Simulation summary

K2NaTiOF5 (I4mm), (100) surface plane, film thickness 11.7 Å by r2SCAN => ionization potential 7.15 eV
FrCuO (Cmcm), (100) surface plane, film thickness 6.1 Å by HISS+SOC => ionization potential 2.97 eV
In2ZrI6 (R-3), sheet, 3 layers by rVV10 => ionization potential 5.70 eV
CsH (P6_3/mmc), (10-10) surface plane, film thickness 18.6 Å by LDA => ionization potential 2.00 eV
Hf2ZrS2Se4, neutral Hf vacancy in a sheet, 27-site supercell by HSE06 (remark: doubtful: the cell, or its vacuum, may be too small for this result) => ionization potential 6.55 eV
VSe2H (R3m), two-dimensional crystal, 1 monolayer by vdW-DF3-opt1 => ionization potential 6.06 eV
RbCaSb, (100) slab, approximately 11 Å thick, with Mg on the outermost Ca sites by r2SCAN => ionization potential 3.79 eV
SrMg2Sn2 (P4/nmm), (100) surface, 7.1 Å film by r2SCAN+rVV10 => ionization potential 3.13 eV